When BaClLuTe2 (#123) is calculated with PET-MAD-S 1.6 (machine-learned potential) (remark: without LO-TO splitting), the highest Γ-point phonon frequency is 312 1/cm.

We ran MACE-MPA-0 (machine-learned potential) on Al3As6Ga4N (#160) and found that its lowest optical phonon frequency at Γ (imaginary shown as negative) is 32.27 1/cm.

We ran r²SCAN+D3(BJ) on Rn (#225) and found that its atomic volume is 66.2 Å3/atom.

When WSbBi (C2/m) is calculated with r²SCAN+rVV10, the average of the 13 shortest interatomic distances from the W site is 2.969 Å.

When Ag6AlMg5 (#71) is calculated with DFT-PBEsol, the electronic density of states near the Fermi level (within about 0.4 eV) is 0.266 states/eV per atom, the shear modulus (VRH average) is 33.43 GPa, the VRH-averaged elastic modulus E is 87.73 GPa, the VRH Poisson's ratio is 0.312, the longitudinal wave velocity of the polycrystalline aggregate is 4.389 km/s and the transverse sound velocity v_t of the polycrystalline aggregate is 2.293 km/s.

We ran DFT-r2SCAN on FeKS3 (#166) and found that its atomic volume is 21.4 Å3/atom.

We ran revTPSS on C3H5N9 (#2) (under an applied pressure of 1.5 GPa) and found that its calculated min. direct gap is 3.432 eV.

We ran SG4 on Se4Sn2Te2Ti (#12) (-3% biaxial strain parallel to (001)) and found that its electronic density of states near the Fermi level (within about 0.2 eV) is 0.566 states/eV per atom.